Calculated properties

RuIr2NiSi8 (Cmmm, No. 65), zinc replacing iridium (ZnIr), site fraction 1/4
functional: PBEsol
ΔE_sub: 2.35 eV

Ge2BiSbTe5(010) (Cm, No. 8), 6.2 Å thick
functional: HSE06@PBE
remark: doubtful: differences from other cells or methods may come from unequal k-meshes, smearings or other settings
CBM depth below vacuum: 3.69 eV

SnGeN2 (Ima2), (010) surface, 11.5 Å film
functional: SCAN
IP: 4.62 eV

Pb5S4Se (C2/m, No. 12)
functional: PBE
remark: doubtful
electron effective mass: 0.15 m_0

nisbite (NiSb2), lead replacing antimony (PbSb), site fraction 1/16
functional: MS2
remark: doubtful: it includes the strain energy of another functional's geometry
ΔE_sub: 0.50 eV

Heusler Ru2TiSn (Fm-3m), (110) surface, 6.6 Å film
functional: r2SCAN
E_surf: 2.23 J m⁻²

LaIrSi3 (I4mm, No. 107), aluminum replacing silicon (AlSi) (5-fold site), x_Al = 16.7%
functional: WC
density of electronic states g(E) within roughly 0.4 eV on either side of the Fermi level: 0.328 states/eV per atom

Pb5S3SeTe (R3m)
functional: LDA
remark: doubtful: the gap is so narrow that the bands may be inverted
orientationally averaged effective hole mass (harmonic average): 0.093 m_0

BaHfS3 (P3m1, No. 156)
functional: PBE
calculated minimum vertical band gap: 1.695 eV

InAlPAs(11-20) (R3m, No. 160), 12.4 Å thick
functional: PBE+D3(BJ)
remark: doubtful: it includes the strain energy of another functional's geometry
E_surf: 0.73 J m⁻²

Ge3Sn3N8 (Pm, No. 6)
functional: PBEsol
remark: doubtful
formation energy: 0.09 eV atom⁻¹

ZnCdTe2 (P-4m2)
functional: bond-order (force field)
volume per atom: 30.6 Å^3/atom